Calculated properties

Compound	System	Functional	Remark	Result
clean (100) facet of the cubic polymorph of TaN (distorted structure)	C atom (in C3H9Si; bonded to 3 H and Si; C-Si 1.92 Å) of reacted SiMe3Cl (split into C3H9Si (on Ta) and Cl (on Ta)), 0.65 nm⁻² coverage	RPBE ΔSCF on r2SCAN+rVV10 geometries	its lab check passed, but had no case like this; the thin slab distorts; the surface is metastable, as it has a lower form; the slab is probably too thin, so it may be 0.4 eV off; other products may be lower	core-level C 1s binding energy (from the Fermi level, calibrated to one measured line) 284.34 eV
two-atom system of uncharged Te and Re in free space	collision: head-on, energy: CM frame, electronic state: lowest found	scalar-relativistic MP2	not checked against measurements; lacks spin-orbit coupling, which matters here	distance of closest approach (at 1 eV) 1.990 Å; distance of closest approach (at 3 eV) 1.904 Å; distance of closest approach (at 10 eV) 1.736 Å; distance of closest approach (at 30 eV) 1.533 Å; distance of closest approach (at 100 eV) 1.259 Å
dissociation step acacH(ad) → acac(ad) + H(ad) on the Mo(321) facet	Hacac: acetylacetone (enol), acac: acetylacetonate	optB88-vdW//rev-vdW-DF2	the same calculation in rev-vdW-DF2 missed its lab check	activation barrier from the adsorbed reactant 0.55 eV; energy of the transition state relative to the gas-phase reactant -2.37 eV
Zn-doped GaAs (F-43m, 6.25% of Ga sites substituted, 1.4×10²¹ cm⁻³)	neutral dopants in a periodic supercell, undoped r2SCAN lattice parameters, without SOC	r2SCAN	the same calculation in HSE06 missed its lab check	rise of the absorption edge (undoped host with as many holes in rigid bands) 0.641 eV; optical effective mass (undoped host with as many holes in rigid bands) 0.435 m_e; unscreened plasma energy (undoped host with as many holes in rigid bands) 2.09 eV